Simulation summary

Compound  Space group  System  Theory  Remark  Substitution energy [eV]
Ag2In2Se3Te  C2  gallium incorporated on the indium sublattice, substitution level 1/8  r2SCAN  -  0.07
SiBiTe3  -  Pb substituting for Bi in a sheet, 1 in 6  PBEsol  -  0.32
barium gold gallium germanide Ba2Au3Ga4Ge  C222  silicon incorporated on the gallium sublattice (site 2 of 3), substitution level 1/12  r2SCAN  -  0.35
francium rubidium scandium fluoride Fr2RbScF6  Fm-3m  zirconium incorporated on the scandium sublattice, substitution level 1/4  OFR2  doubtful: it includes the strain energy of another functional's geometry  3.05
beta-SeO2  -  hydrogen incorporated on the oxygen sublattice (site 3 of 3), substitution level 1/16  rVV10  -  2.29
NbNiSn intermetallic  P63/mmc  zinc incorporated on the tin sublattice, substitution level 1/12  SOGGA11  -  0.41
Au3Ag7In2 intermetallic  P2/m  cadmium incorporated on the indium sublattice, substitution level 1/4  r2SCAN  -  0.15
potassium sodium iron oxide K2NaFeO3  Cmme  nitrogen incorporated on the oxygen sublattice (next to 1 Fe), substitution level 1/12  PBEsol  -  3.92
kusachiite (Bi2CuO4)  -  platinum incorporated on the bismuth sublattice, substitution level 1/8  WC  not the ground state; doubtful: it includes the strain energy of another functional's geometry  2.83
beta-Al2TiO5  -  tungsten incorporated on the titanium sublattice, substitution level 1/6  HSE06  doubtful: it includes the strain energy of another functional's geometry  5.28
Zn2BiVO6  P-1  Cd substituting for Bi, 1 in 4  PBEsol  -  2.50
cadmium mercury telluride CdHgTe2  P3m1  zinc incorporated on the mercury sublattice (site 2 of 2), substitution level 1/8  WC  doubtful: it includes the strain energy of another functional's geometry  -0.24
TiMoCN  P63mc  phosphorus incorporated on the nitrogen sublattice, substitution level 1/8  PBEsol  -  2.30
MnAl12  Im-3  Sb substituting for Mn, 1 in 4  r2SCAN+rVV10  -  4.47
NiAgCu2In2 intermetallic  P3m1  cadmium incorporated on the silver sublattice, substitution level 1/6  r2SCAN+SOC  -  -0.06
Ca3YAu4  Im-3m  Mg substituting for Ca, 1 in 12  r2SCAN  -  0.68